Calculated properties

When ZrSiO₄ (R3̄m, No. 166) is calculated with DFT-PBEsol, the density is 5.427 g/cm³, the mean distance to the nearest neighbour is 1.958 Å, the lattice constant a is 3.526 Å, the lattice constant c is 15.63 Å and the mean distance from the Si site to its 8 nearest neighbours is 2.021 Å. In the lab, ZrSiO4 (zircon, I41/amd) shows a density of 4.69 g/cm³ (298 K).
We ran PBE+D3(BJ) on Y2S2Se (P-3m1) and found that its density is 3.321 g/cm³, its mean distance to the nearest neighbour is 2.604 Å, its lattice constant a is 4.291 Å, its lattice constant c is 10.06 Å and its mean distance from the Y site to its 4 nearest neighbours is 2.622 Å.
We ran DFT (r2SCAN) on Cu2CdHfO4 (I4mm) and found that its density is 8.150 g/cm³, its mean distance to the nearest neighbour is 2.065 Å, its lattice constant a is 5.661 Å, its lattice constant c is 6.130 Å and its mean distance from the Hf site to its 4 nearest neighbours is 2.061 Å.
When MgCu2O4 (Fd-3m) is calculated with DFT-PBE, the density is 4.790 g/cm³, the mean distance to the nearest neighbour is 1.993 Å, the lattice constant a is 8.422 Å and the shortest distance from Cu to another atom is 2.017 Å.
We ran DFT-PBEsol on LaSc2N3 (P-3m1) and found that its density is 5.675 g/cm³, its mean distance to the nearest neighbour is 2.330 Å, its lattice constant a is 3.321 Å, its lattice constant c is 8.299 Å and its mean distance from the La site to its 6 nearest neighbours is 2.521 Å.
When AsSb₃ (Cm, No. 8) is calculated with rVV10, the density is 5.862 g/cm³, the mean distance to the nearest neighbour is 2.780 Å, the lattice constant a is 12.14 Å, the lattice constant b is 4.228 Å, the lattice constant c is 4.866 Å and the β of the conventional cell is 92.71 °.
We ran DFT-PBE on Ti₃PtPd₂Ge₃ (Amm2, No. 38) and found that its density is 8.931 g/cm³, its mean distance to the nearest neighbour is 2.575 Å, its lattice constant a is 3.760 Å, its lattice constant b is 11.50 Å, its lattice constant c is 6.617 Å and its mean distance from the Pt site to its 4 nearest neighbours is 2.532 Å.
When PbZrNSb (P3m1, No. 156) is calculated with DFT-PBE, the density is 7.424 g/cm³, the mean distance to the nearest neighbour is 2.480 Å, the lattice constant a is 3.505 Å, the lattice constant c is 9.127 Å and the mean distance from the Sb site to its first shell of neighbours is 2.960 Å.
When Cs₄BiTaBr₁₂ (P3̄m1, No. 164) is calculated with DFT-PBE, the density is 4.069 g/cm³, the mean distance to the nearest neighbour is 2.922 Å, the lattice constant a is 8.044 Å, the lattice constant c is 13.70 Å and the mean distance from the Br site to its first shell of neighbours is 2.712 Å.
When Ta₄BC (P4/nbm, No. 125) is calculated with DFT (r2SCAN), the density is 15.63 g/cm³, the mean distance to the nearest neighbour is 2.439 Å, the lattice constant a is 5.672 Å and the lattice constant c is 4.932 Å.
We ran DFT-PBEsol on LiCuSb (P6₃mc, No. 186) and found that its density is 6.084 g/cm³, its mean distance to the nearest neighbour is 2.628 Å, its lattice constant a is 4.340 Å, its lattice constant c is 6.434 Å and its mean distance from the Cu site to its 7 nearest neighbours is 2.656 Å.
We ran DFT-PBE on Ni₂AuAg (C2/m, No. 12) (AFM, alternating (001) planes) and found that its density is 12.10 g/cm³ and its mean distance to the nearest neighbour is 2.685 Å.